Computed values

We ran r2SCAN on silicon(211) surface in Fd-3m (18.9 Å slab, a cut that shares one atomic plane's atoms between the two sides, reconstructed in a cell of 3.85 × 18.84 Å, for the Si atom 1.36 Å below the outermost atom) (remark: may depend on the slab's thickness; the slab may have begun to change phase, so it may depend on the thickness) and found that its Bader charge is -0.14 e, its shortest Si-Si distance is 2.292 Å and its atomic magnetic moment is 0.00 μB.

When aluminum nitride(01-12) surface in P6_3mc (wurtzite phase, slab thickness 18.3 Å, stepped cut, in-plane cell vectors of 6.21 and 7.96 Å at 67° to each other, Al at a depth of 1.64 Å from the outermost atom on one face) is calculated with r2SCAN (remark: may depend on the slab's thickness), the Bader charge is 2.40 e and the shortest Al-N distance is 1.764 Å.

When magnesium oxide(311) surface in Fm-3m (16.4 Å slab, with a stepped cut in a cell of 5.14 × 5.93 Å at 107°, for the Mg atom 1.06 Å below the outermost atom) is calculated with r2SCAN (remark: may depend on the slab's thickness), the Bader charge is 1.67 e and the shortest Mg-O distance is 1.962 Å.

We ran r2SCAN on iridium(310) surface in Fm-3m (15.8 Å slab, with a stepped cut in a cell of 7.19 × 7.19 Å at 115°, for the outermost Ir atom) and found that its Bader charge is -0.10 e and its shortest Ir-Ir distance is 2.559 Å.